Computed values

cubic NbVMo2 [Fm-3m] by r²SCAN+SOC -> N(E) within ~0.2 eV of E_F 0.651 states/eV per atom, ⟨v_F⟩ 6.798 10⁵ m/s
hexagonal ZrAuCu [P-6m2] by r²SCAN+rVV10 -> N(E) within ~0.4 eV of E_F 0.585 states/eV per atom
Fe4AsPO11 [P1] by r²SCAN (remark: not the ground state) -> average bond length from P to its 4 closest atoms 1.545 angstrom
monoclinic Sr2CoReO6 [P21/c], (010) surface, 11.0 Å slab by r²SCAN+rVV10 (remark: not the ground state; doubtful: it includes the strain energy of another functional's geometry) -> specific surface energy 1.52 J m⁻²
rhombohedral Ge2Si3C2 [R3m], As dopant on a Ge site (site 1 of 4), 1 in every 12 substituted by LDA -> N(E) within ~0.4 eV of E_F 0.165 states/eV per atom
monoclinic PbSnSSe [Pm] by rVV10 -> heat of formation -0.57 eV per atom
orthorhombic SrCaAuSi3 [Fmmm], neutral Ca vacancy, 24 atoms per supercell by HSE06 -> N(E) within ~0.4 eV of E_F 0.237 states/eV per atom
monoclinic Hg2Mg5CdTe8 [Pm] by PBEsol -> heat of formation -0.59 eV per atom